r2SCAN+rVV10 gives an N atom (bonded to 2 C and Hf) of intact adsorbed HfCp(NMe2)3 on fluorinated monoclinic HfO2(001), with 7.6 bridging F per nm² (coverage 0.95 per nm²) (remark: one of several forms of this termination; the surface is metastable, as it has a lower form) a bonded N–C distance of 1.46 Å, a bonded N–Hf distance of 2.07 Å and a height h above the top non-H atom of the adsorbate-free slab of 3.2 Å.
r2SCAN+rVV10 predicts that an N atom (in C10H26MoN3O; bonded to C and Mo) of the adsorbed product of the step O-Mo(NtBu)2(NMe2)* + H2O → O-Mo(NtBu)(NHtBu)(NMe2)(OH)* (earlier: Mo(NtBu)2(NMe2)2 binds at O-H and loses NMe2 as HNMe2) on α-cristobalite SiO2(101) with 4.9 Q³ silanols/nm² (surface coverage 0.61 nm⁻²) (remark: the product may have lower forms) has a bonded N–C distance of 1.44 Å, a bonded N–Mo distance of 1.73 Å and a height h above the top non-H atom of the adsorbate-free slab of 2.3 Å.
r2SCAN+rVV10 predicts that an N atom (bonded to 2 C and W, and to Mg of the surface; one of 2 alike) of intact adsorbed W(NtBu)2(NMe2)2 on bare (100) face of MgO (surface coverage 0.57 nm⁻²) has a bonded N–C distance of 1.46 Å, a bonded N–W distance of 2.13 Å, a distance from adsorbate N to the bonded surface Mg atom of 2.18 Å and a height h above the top non-H atom of the adsorbate-free slab of 2.3 Å.
r2SCAN+rVV10 gives an N atom (in C4H13N2Si; bonded to 2 C and Si; accepting an H bond from O) of the adsorbed product of the step O-H* + SiH(NMe2)3 → O-SiH(NMe2)2* + HNMe2 on hydroxylated α-Al2O3(0001), with 5.1 terminal OH and 5.1 bridging OH per nm² (coverage 0.73 per nm²) (remark: the product may have lower forms) a bonded N–C distance of 1.48 Å, a bonded N–Si distance of 1.78 Å, a H···acceptor distance of the hydrogen bond accepted from O of 1.79 Å and a height h above the top non-H atom of the adsorbate-free slab of 0.6 Å.
r2SCAN+rVV10 predicts that an N atom (in a molecule with no bond to the surface; bonded to 2 C and Hf; one of 4 alike) of intact adsorbed Hf(NEt2)4 on (0001) surface of β-Si3N4 with NH2 and NH coverages of 6.0 and 6.0 nm⁻² (surface coverage 0.67 nm⁻²) has a bonded N–C distance of 1.46 Å, a bonded N–Hf distance of 2.05 Å and a height h above the top non-H atom of the adsorbate-free slab of 3.1 Å.